First-principles data

[r2SCAN meta-GGA] SrEu₂(PO₄)₂ [R-3m, No. 166]: closest P–O contact distance = 1.53 angstrom, closest Eu–O contact distance = 2.45 angstrom, closest Sr–O contact distance = 2.57 angstrom
[r2SCAN meta-GGA] CoNi₄Rh₂Ir [P2/m, No. 10]: elastic stiffness constant C44 = 103 GPa, elastic stiffness constant C55 = 92.2 GPa, elastic stiffness constant C66 = 139 GPa, elastic stiffness constant C15 = -31.6 GPa, elastic stiffness constant C25 = 29.7 GPa, elastic stiffness constant C35 = -1.9 GPa
[r2SCAN meta-GGA] Pt₄Ga₃Al [R3, No. 146]: elastic shear modulus = 67.3 GPa, Young's modulus of elasticity = 181 GPa, Poisson's ratio (μ) = 0.35, mass per unit volume = 14.3 g/cc, inverse volume compressibility = 197 GPa, universal anisotropy index A^U = 0.00
[r2SCAN meta-GGA] ZnGa₄Al₄ [I4/mmm, No. 139]: Zn 3d electron count per atom (filled states) = 9.9, mean energy of the filled zinc 3d states measured from the Fermi level = -7.92 eV, Ga 4s electron count per atom (filled states) = 1.2, mean energy of the filled gallium 4s states measured from the Fermi level = -5.71 eV, Ga 4p electron count per atom (filled states) = 2.1, mean energy of the filled gallium 4p states measured from the Fermi level = -4.51 eV